[PBEsol] TaCo2 [Fd-3m], +0.5% (111) biaxial strain: calculated band gap = 0.0 eV
[LDA] Sn2Mo2SSe7 [P3m1], +1.6% (11-20) biaxial strain: calculated band gap = 0.0 eV
[PBEsol] In2GaAlO6 [Cm], sheared by +2.25% between the [100] and [010] axes: effective mass of electrons = 0.21 m_e
[PBEsol] SrCaH4 [Pmn21]: incompressibility = 44 GPa
[LDA] PdPt2NiSi4 [Pm]: mean density of states in a window of roughly ±0.2 eV centred on E_F = 0.266 states/eV per atom
[PBEsol] GaScO3 [R3m]: harmonic average of the effective mass of holes over crystal directions = 0.647 m_e
[PBEsol] 2H-silicon: harmonic average of the effective mass of holes over crystal directions = 0.262 m_e [experimental value: Si (phase not stated): hole mass = 0.16 m_e (smallest effective mass)]
[PET-OMat-S (machine-learned potential)] K2HfMoO6 [P4/mmm]: G_Hill = 99.09 GPa, Young's modulus (Voigt–Reuss–Hill average) = 242.5 GPa, stiffness matrix element C11 = 351.3 GPa, stiffness matrix element C12 = 56.26 GPa, stiffness matrix element C13 = 56.66 GPa, stiffness matrix element C33 = 282.1 GPa
[r2SCAN] Cs5Cl4I [P4/mmm]: calculated band gap = 4.6 eV
[PBEsol0] SiGe [P3m1], +0.8% (0001) biaxial strain: calculated band gap = 1.6 eV [experimental value: Si0.5Ge0.5 (alloy, amorphous): optical gap = 1.45 eV (film, hydrogenated a-Si,Ge:H, about 50 at.% Ge, glow discharge, Tauc plot)]
[revPBE+D3] Cd4S3Se [P3m1]: formation enthalpy = -0.7 eV/atom
[LDA] CuAu-I-type Ga2SbAs, +1.6% (110) biaxial strain: wavenumber of the lowest-lying optical phonon at the Brillouin zone centre (negative if imaginary) = 62.70 cm-1